Within hybrid DFT (HSE06), Zr₂Ta₂NbCo (C2/m, No. 12) is found to have a density of states within about 0.2 eV of the Fermi energy of 0.353 states/eV per atom.

AuYO₂ (R-3m, No. 166) was studied in SevenNet-l3i5 (machine-learned potential), where its VRH shear modulus G equals 23.53 GPa, its polycrystalline Young's modulus (Hill) equals 65.98 GPa, its largest normal-mode wavenumber at the simulation cell's Brillouin-zone center equals 603.6 cm^-1, its Poisson's ratio (Hill) equals 0.402, its speed of sound (longitudinal, polycrystalline) equals 4.311 km s⁻¹ and its transverse elastic wave velocity in the polycrystal equals 1.745 km s⁻¹.

Within DFT-PBEsol, rhodochrosite (MnCO₃) (R-3c, No. 167) (-1% uniaxial deformation along [0001]) is found to have a theoretical minimum direct energy gap of 2.071 eV.

Within hybrid DFT (HSE06), Au2NiIn (I4/mmm) is found to have a V/N of 16.5 Å³ per atom.

Within DFT-PBEsol, Sc₃CuO (Cmcm, No. 63) (+1% uniaxial deformation along [100]) is found to have a V/N of 15.7 Å³ per atom.

Within PET-OMAD-S (machine-learned potential), AgZnTe₂ (Cm, No. 8) is found to have a ΔE relative to the I-42d configuration of -11.11 meV atom⁻¹.

Mo₆SnPb (Pm-3, No. 200) ((001) biaxial strain, ε∥ = +1.5%, ε⊥ = 0) was studied in DFT (r2SCAN), where its density of states within about 0.2 eV of the Fermi energy equals 0.571 states/eV per atom, its energy difference ΔE with respect to the unstrained lattice equals 11.45 meV atom⁻¹ and its mean in-plane normal stress in the tension-positive convention equals 7.298 GPa.

Within HSE12s, mu-Ta₇Ni₆ is found to have a V/N of 14.2 Å³ per atom.

Cu₃VSe₄ (Imm2, No. 44) was studied in DFT-PBEsol, where its D_calc equals 5.804 g/cc, its mean nearest-neighbour distance equals 2.354 angstrom, its lattice parameter along the a axis equals 7.521 angstrom, its unit cell dimension b equals 7.796 angstrom, its c equals 10.88 angstrom and its mean first-shell distance at the Cu site equals 2.519 angstrom.

YTiGe (P4/nmm) was studied in AM05, where its density of states within about 0.2 eV of the Fermi energy equals 1.061 states/eV per atom.

Within rMS-RPBEl, TiCu2Al (P4/mmm) is found to have a net magnetization of 0.24 μ_B/atom.

Within PBEsol+DMFT, ZrRuFeSn (F-43m, No. 216) is found to have a long-time d-shell moment in the paramagnet (maximum over sites) of 0.180 μ_B, a highest instantaneous on-site magnetic moment of the d electrons of 1.720 μ_B and a ratio of the quasiparticle effective mass to the band mass of 1.459.

Within DFT (r2SCAN), Hf₄Fe₄Cu₂Rh₂AlIn₃ (Fmm2, No. 42) ((001) in-plane biaxial strain of +0.5%) (remark: doubtful) is found to have an energy difference ΔE with respect to the unstrained lattice of 0.535 meV atom⁻¹ and a mean in-plane normal stress in the tension-positive convention of 1.034 GPa.

Within HSE06+D3(BJ), Hf₄VSSe₉ (P3m1, No. 156) (in the unit cell of Hf₄ZrSSe₉) is found to have a density of states within about 0.4 eV of the Fermi energy of 0.135 states/eV per atom, a DOS spin polarization near EF of 53.85 % and a largest local magnetic moment (spin contribution) of 1.752 μ_B.

Within PET-OMat-S (machine-learned potential), half-Heusler NiMnSb ((001) in-plane biaxial strain of +1.5%) is found to have an energy difference ΔE with respect to the unstrained lattice of 3.789 meV atom⁻¹ and a mean in-plane normal stress in the tension-positive convention of 2.381 GPa.

C₄H₈N₂O₄ (C2/m, No. 12) (shear strain of +1.2% between the [100] and [010] directions) was studied in HSE06+D3, where its mean nearest-neighbour distance equals 1.125 angstrom, its shortest center-to-vertex distance in the O coordination polyhedron equals 1.253 angstrom and its maximum first-shell bond length around oxygen equals 1.254 angstrom.

C₃H₆N₂S (P2₁/c, No. 14) was studied in r2SCAN+D3(BJ) (remark: doubtful: the cells may differ in a second way, such as a distortion that only some of them made, so their differences needn't come from the stated change), where its theoretical minimum direct energy gap equals 3.925 eV.

Within PET-OMat-S (machine-learned potential), TaMo₂B₂ (P4/mbm, No. 127) ((001) in-plane biaxial strain of +1.6%) is found to have a V/N of 12.1 Å³ per atom.

CaCu2In (R-3m) was studied in DFT-PBEsol, where its density of states within about 0.2 eV of the Fermi energy equals 0.411 states/eV per atom, its Fermi velocity averaged over the Fermi surface equals 7.581 10⁵ m/s, its VRH shear modulus G equals 27.02 GPa, its polycrystalline Young's modulus (Hill) equals 68.70 GPa, its C11 equals 140.4 GPa and its C12 equals 67.81 GPa.

Within HISS, VFe₅Al₂ (R-3m, No. 166) is found to have a theoretical band-gap energy of 0.00 eV.

Within DFT (LDA), Ti₂NbWC₃ (Cm, No. 8) ((001) in-plane biaxial strain of +2.4%) (remark: doubtful: the average over energy may be far from the value at the Fermi level itself, and can even change the other way) is found to have a density of states within about 0.2 eV of the Fermi energy of 0.414 states/eV per atom.

Within LAK, TiS (P-6m2, No. 187) is found to have a density of states within about 0.2 eV of the Fermi energy of 0.152 states/eV per atom and a Fermi velocity averaged over the Fermi surface of 2.467 10⁵ m/s.

Within hybrid DFT (HSE06), CoNi₂CuSn₄ (P3m1, No. 156) (remark: doubtful: it includes the strain energy of another functional's geometry) is found to have an enthalpy of formation of -0.06 eV/atom.

AlGa (Cmcm, No. 63) was studied in hybrid DFT (HSE06) (remark: doubtful: it relaxed to a cell whose proportions differ from the given one's by over 8%; without LO-TO splitting), where its highest phonon wavenumber at q = 0 (without LO–TO splitting) equals 277 cm^-1.